formula  space group  case  theory  remark  result
an O vacancy near the interface of amorphous HfO2 on amorphous In2O3  -  5.4 Å into the amorphous HfO2 from interface 1, total charge +2, reaction: H in the O vacancy + H on a nearby anion → the vacancy + H2  HISS  one path at one site in one model; an end point may not be fully relaxed; may include a change elsewhere in the stack; more than one step, with one saddle converged; not checked against measurements  activation barrier in the forward direction 1.33 eV; reverse reaction barrier 0.33 eV
pseudomorphic Zr film on the bare TaC(100) surface  -  -  r2SCAN+rVV10  this method missed its lab check on wetting  formation energy per atom of monolayer 1 relative to the unstrained bulk metal (negative = wetting) -0.43 eV; energy per atom to add ML 2, referenced to strain-free bulk metal 0.01 eV; energy per atom to add ML 3, referenced to strain-free bulk metal 0.03 eV; excess surface energy of the monolayer-covered substrate over the bare substrate, bulk-metal reference -0.70 J/m²; E_b(1 ML) = (E_slab + N E_atom − E_ML/slab)/N 6.39 eV
amorphous InGaZnO4 of low density (4.75 g/cm³)  -  H atom (of a hydroxyl; nearest O at 0.965 and 2.66 Å; its O has Zn at 2.11 Å (which has 3 O), In at 2.16 Å (5 O), Ga at 2.28 Å (5 O)) at interstitial H (charge -1; as a hydroxyl; nearest metals Zn at 2.6 Å, In at 2.7 Å, Ga at 2.7 Å, Zn at 2.8 Å and Ga at 2.9 Å)  LAK on r2SCAN geometries  such values missed their lab check, which had only other elements; a learned potential made the glass; metals trap two of the electrons, and in HSE06 such forms are almost never as stable as charge +1; includes a lasting rearrangement of the glass  NQCC C_Q for ²H 0.304 MHz; electric field gradient asymmetry parameter 0.04
pseudomorphic Hf on bare TiN(111), ending in Ti  -  -  DFT-PBEsol  the same calculation in r2SCAN+rVV10 missed its lab check on wetting; the slab's magnetism may be an artefact  formation energy per atom of monolayer 1 relative to the unstrained bulk metal (negative = wetting) -0.07 eV; energy per atom to add ML 2, referenced to strain-free bulk metal 0.09 eV; energy per atom to add ML 3, referenced to strain-free bulk metal 0.11 eV; excess surface energy of the monolayer-covered substrate over the bare substrate, bulk-metal reference -0.14 J/m²; E_b(1 ML) = (E_slab + N E_atom − E_ML/slab)/N 7.13 eV
equilibrium [IrCl3(H2O)3](aq) + Cl⁻(aq) ⇌ [IrCl4(H2O)2]⁻(aq) + H2O  -  -  PBE0-D3(BJ)/SMD//B3LYP-D4 with 12 explicit outer waters  the same calculation in ωB97M-V/SMD missed its lab check; the method's mean absolute error on like measurements is 2.2 log units  binding constant expressed as log10 K at 25 °C 0.1
amorphous SiO2 of ordinary density, built by bond switching  -  one H2 molecule, at one cell's lowest site, centred 3.06 Å from the nearest atom of the undisturbed glass, closest contact H to O 2.77 Å  r2SCAN on r2SCAN+rVV10 geometries  not checked against measurements; the glass is a bond-switching model  solution energy (relative to the free gas, negative if bound) -0.04 eV
amorphous Si3N4 with 4.3 NH2 and 4.3 NH per nm²  -  reaction N-H* + ZrCp(NMe2)3 → N-Zr(NMe2)3* + CpH (ZrCp(NMe2)3 = (cyclopentadienyl)tris(dimethylamido)zirconium), 1.16 nm² cell  HSE06-D3(BJ)//r2SCAN+rVV10  r2SCAN+rVV10 missed its lab check on barriers; its edge-sharing tetrahedra may be unusually reactive; one patch of a glass that a learned potential made; the slab has a lower form  energy barrier with respect to the adsorbed state 1.55 eV; energy of the transition state with respect to the separated reactants 0.33 eV
amorphous gallium zinc oxide with an atomic Ga:Zn ratio of 5:1  -  H atom (neighbours Ga at 1.71 Å (which has 3 O), Ga at 1.78 Å (4 O); nearest O at 2.44 and 2.48 Å) at an O vacancy holding one H (charge 0; as H on metal; the missing O was bonded to 3 Ga; nearest metals Ga at 1.6 Å, Ga at 1.8 Å, Ga at 2.0 Å, Ga at 3.5 Å and Ga at 3.5 Å)  LAK on r2SCAN geometries  a learned potential made the glass; the structure isn't a minimum in HSE06; this form is never the stable one in HSE06  atomic s spin population ρ_s in the PAW sphere 0.064 electrons
AlN  P63mc  wurtzite structure, in shear on (0001) along [2-1-10], other stresses relaxed  DFT-r2SCAN  -  d(Al–N) of the most stretched bond at shear strain γ = 17.5% 1.931 Å; d(Al–N) of the most stretched bond at shear strain γ = 21% 1.941 Å; d(Al–N) of the most stretched bond at shear strain γ = 24.5% 1.950 Å; d(Al–N) of the most stretched bond at shear strain γ = 26.1% 1.953 Å; d(Al–N) of the most stretched bond at shear strain γ = 28% 1.957 Å; d(Al–N) of the most stretched bond at shear strain γ = 31.5% 1.961 Å
6-cation-layer α-Al2O3(11-20) slab (corundum, R-3c) in vacuum  -  indexed on a 4.8 × 4.8 × 13.0 Å cell, with 1 NH3 taken up on each face per 36 Å² cell  r2SCAN+rVV10  not checked against measurements  mean cation–O bond length for 4-coordinate O at the surface 1.96 Å; average Bader charge of 4-fold coordinated surface O -1.68 e
Mg substituting for one Ru atom in the first layer of the Ru(0001) surface  -  -  r2SCAN+rVV10 on rescaled rev-vdW-DF2 geometries  the same calculation in rev-vdW-DF2 missed its lab check on pure metals  E_sub (Mg replacing Ru, solid Mg and Ru as references) -1.07 eV; seg. energy (ref. like site at depth 4.2 Å, negative favors this site) -1.76 eV
In-Ga-Zn oxide (amorphous, 3:1:1 metal atomic ratio)  -  O atom (neighbours Ga at 1.86 Å (which has 4 O), In at 2.09 Å (5 O), In at 2.17 Å (6 O), In at 2.60 Å (6 O)), defect-free, quenched sample 3, 1 eV broadening, energy scale calibrated to ZnO's measured peak  LAK with a full core hole on r2SCAN geometries  such values missed their lab check; a learned potential made the glass  O K-edge absorption threshold (taken at a cross-section of 0.25 Mb) 531.97 eV; E_centroid (O K-edge XAS, 528–548 eV) 538.44 eV; oxygen K-edge absorption peak energy (1st of 4 peaks) 534.7 eV; E_peak (O K-edge XAS, 2nd of 4 peaks) 537.9 eV; oxygen K-edge NEXAFS peak position (3rd peak out of 4) 540.8 eV; energy of the 4th of 4 peaks in the oxygen K-edge X-ray absorption spectrum 544.3 eV
gas-phase reaction WBr6 + H2 → WHBr5 + HBr  -  -  ωB97M-V  not checked against measurements  ΔH^‡ at 298 K for one step, referenced to isolated reactants 85.0 kJ/mol; activation Gibbs energy ΔG‡ at 298 K and 1 bar for a single step, with separated reactants as the zero of energy 118 kJ/mol; activation Gibbs energy ΔG‡ at 500 K and 1 bar for a single step, with separated reactants as the zero of energy 141 kJ/mol; activation Gibbs energy ΔG‡ at 700 K and 1 bar for a single step, with separated reactants as the zero of energy 165 kJ/mol; activation entropy at 298 K and 1 bar for a single step, relative to separated reactants -112 J/(mol K)
thermal ALD of Al3Ti on Al-terminated Al3Ti(110) from TiCl4, then Al(CH3CH(CH2)CH3)3  -  doses: 10 Pa for 2 s then 100 Pa for 10 s, with 5 s purges  a mean-field microkinetic model on RPBE//rev-vdW-DF2 (worse than guessing on published processes)  this model missed its lab check; no growth of Al3Ti; that may be false, as this functional puts deposition too far uphill  net GPC (Al, 100 °C) -0.037 atoms/nm²; net GPC (Ti, 100 °C) -0.012 atoms/nm²
CaF2  #225  interstitial Ti (Ti_i)  DFT-r2SCAN  the guest may have taken a host atom's site  nearest-neighbour distance d_NN of Ti (neighbour: F), charge +4 1.90 Å; nearest-neighbour distance d_NN of Ti (neighbour: F), charge +3 1.96 Å
O interstitial in amorphous In-Ga-Zn-O (In:Ga:Zn = 1:3:6)  -  at a site where it rests at charge 0 as a peroxide ion, with O bonded to Zn at 1.92 Å, Zn at 1.95 Å, Zn at 2.24 Å, and O bonded to Zn at 1.98 Å, Zn at 2.10 Å  DFT-HSE06  a learned potential made the glass; not checked against measurements, and a related check on crystals missed; one site in one model; includes a lasting rearrangement of the glass  transition level ε(0/2-) measured from the VBM 1.77 eV
cyclo[C(CH2CH3)CH2CH2CH2CHCH](ads) on Mo(111)  -  -  r2SCAN+rVV10//rev-vdW-DF2  the same calculation in rev-vdW-DF2 missed its lab check  E_f (vs. CH4(g), H2(g)) 5.57 eV
interstitial O2 in an amorphous In–Ga–Zn oxide with atomic ratio In:Ga:Zn = 3:2:1  -  at a site beside a void where it rests at charge 0 as a triplet O2 molecule, with O bonded to In at 2.50 Å, and O bonded to no metal  DD-PBE0  a learned potential made the glass; not checked against measurements, and a related check on crystals missed; one site in one model  correlation energy U 0.67 eV
4H-SiC  -  Fe incorporated on the Si sublattice (Fe_Si), 4H polytype, hexagonal (h) Si site, charge +1, 1 unpaired electron, no free-carrier scattering, 1e20 defects/cm³, averaged over directions  r2SCAN + T-matrix and Boltzmann transport  this method missed its lab check on dopants that give free carriers; the defect's scattering is probably a little low; leaves out scattering by the defect's spin or reorientation  κ_L at 200 K 428 W m⁻¹ K⁻¹; κ_L at 400 K 164 W m⁻¹ K⁻¹; κ_L at 600 K 107 W m⁻¹ K⁻¹
splitting of a free GaCl3(OH2) molecule into neutral GaCl2(OH2) and Cl fragments  -  -  PBE0-D3(BJ)//ωB97X-D3(BJ)  not checked against measurements  D_0 4.24 eV
Si-O bond breaking (Ti silicate cluster: Si(OH)3-OTi(OH)3, etching species: HF2⁻, solvent: water)  -  3 further explicit waters, etchant at 1 mol/L, associative path  LC-ωPBE-D3(BJ)/SMD//B3LYP-D4  this method missed its lab check; the metal has fewer neighbors than in many solids, so may react far more easily than its film; the metal may hold too few waters; forms with a further bridge, which can be much lower, were left out  ΔG‡ at 25 °C (maximum rise in G from the reactants or any prior minimum) 51.8 kJ/mol; log10(k_Eyring/s⁻¹) per bond at 25 °C with 1 mol/L etchant 3.7
gas-phase reaction Sn(NMe2)4 → Sn(NMe2)3 + NMe2  -  -  r2SCAN-D4//PBE0-D3(BJ)  not checked against measurements  bond dissociation energy at 298 K (as an enthalpy) 179.6 kJ/mol
gas-phase addition reaction of WO2Cl2 with NH3 giving WO(NH2)(OH)Cl2  -  -  PW6B95-D3(BJ)//ωB97X-D3(BJ)  not checked against measurements  activation enthalpy ΔH‡ at 298 K for the singlet pathway from isolated reactants 70.0 kJ/mol
In-Ga-Zn oxide (amorphous, 1:1:2 metal atomic ratio)  -  Zn atom (bonded to 4 O; 3.78 Å from the defect) at an O vacancy holding one H (charge -1; as H on metal; the missing O was bonded to 1 In, 1 Ga and 2 Zn; nearest metals In at 1.7 Å, In at 2.1 Å, Zn at 2.2 Å, Ga at 2.7 Å and Zn at 3.2 Å)  DFT-r2SCAN  such values missed their lab check; a learned potential made the glass; metals trap two of the electrons, and in HSE06 such forms are almost never as stable as charge +1; includes a lasting rearrangement of the glass  ⁶⁷Zn C_Q -24.2 MHz; electric field gradient asymmetry parameter 0.50
gaseous MoHCl  -  name: chlorohydridomolybdenum  binary-encounter-Bethe (BEB) theory on Hartree-Fock orbitals with an ωB97M-V threshold  not checked against measurements; Hartree-Fock's electronic state may differ from DFT's  total electron ionization cross section at 70 eV 9.05 Å²; total electron ionization cross section at 100 eV 8.65 Å²; total electron ionization cross section at 200 eV 6.73 Å²; total electron ionization cross section at 500 eV 3.90 Å²; total electron ionization cross section at 1000 eV 2.35 Å²
In-Ga-Zn oxide (amorphous, 2:1:2 metal atomic ratio)  -  In atom (bonded to 5 O; 3.48 Å from the defect) at an O vacancy (charge +2; the missing O was bonded to 2 Ga and 1 Zn; nearest metals Zn at 2.1 Å, Ga at 2.3 Å, Ga at 2.8 Å, Zn at 3.1 Å and In at 3.1 Å)  LAK on r2SCAN geometries  such values missed their lab check, which had only other elements; a learned potential made the glass  indium-115 quadrupolar coupling C_Q -174 MHz
Mo on Ta's site in amorphous TaN  -  mean over sites  DFT-r2SCAN  not checked against measurements; a learned potential made the glass; other atoms move most in some hops; some hops don't start from their lowest state; the electronic state varies in some hops; some hops differ from the host atom's; sites were chosen for an easy hop of the host's atom  activation energy of the vacancy hop relative to that of Ta itself (difference in barriers minus vacancy binding) -0.17 eV
gas-phase dissociative ionization e⁻ + W(iPr)F5 → W(iPr)F4 + F⁺ + 2 e⁻  -  -  ωB97M-V//ωB97X-D3(BJ)  not checked against measurements  0 K thermochemical threshold energy 21.64 eV
solid In(iPr-guan)2(NMe2)  -  molecular crystal, space group P21/c, 4 formula units per primitive cell, hypothetical packing copied from the Ga analogue  rev-vdW-DF2  this method missed its lab check on differences between like compounds; this functional's sublimation energies depend on the pseudopotentials  static energy of sublimation ΔE_sub, phonons and molecular vibrations excluded 132.7 kJ/mol; sublimation enthalpy at 298 K, estimated as the static lattice energy magnitude minus 2RT 127.7 kJ/mol; energy required to separate the crystal into isolated molecules frozen at their crystal geometry 141.1 kJ/mol; conformational energy change from the in-crystal to the relaxed gas-phase geometry -8.5 kJ/mol
Mo native oxide, modeled as a-MoO3 with 4.1 OH/nm²  -  tetrakis(dimethylamido)molybdenum adsorbed, 1.46 nm² cell  HSE06-D3(BJ)//r2SCAN+rVV10  not checked against measurements; one patch of a glass that a learned potential made  adsorption energy for molecular (undissociated) adsorption, negative if favorable -3.05 eV
tetragonal (P4mm) KNbO3(001) sandwiched between short-circuited Pt(001) electrodes  -  17 cation planes thick, ending in NbO2, fcc Pt strained to fit the film, abrupt single-domain model  r2SCAN+rVV10  not checked against measurements; carriers spilled into the film in r2SCAN+rVV10, so barriers and fields reflect a pinned band edge, not the interface  out-of-plane polarisation at the film centre normalised to the bulk value 80 %
bare W(110)  -  reaction Mo(CO)6 → Mo(CO)5* + CO* at a full inhibitor layer of butyltrihydroxysilane (bound by Si(nBu)(OH)3 → SiC4H11O3* + ½ H2; 5.4 per nm²), less one molecule per cell,, 1.48 nm² cell  rev-vdW-DF2//r2SCAN+rVV10  not checked against measurements; from a constrained structure, not a true saddle; the inhibitors move aside, over an unknown barrier; the reference layer relaxed to a lower form  energy of the transition state with respect to the separated reactants 1.76 eV; energy barrier with respect to the adsorbed state 2.23 eV; ΔE_TS, inhibited minus uninhibited surface, each at its best site 6.60 eV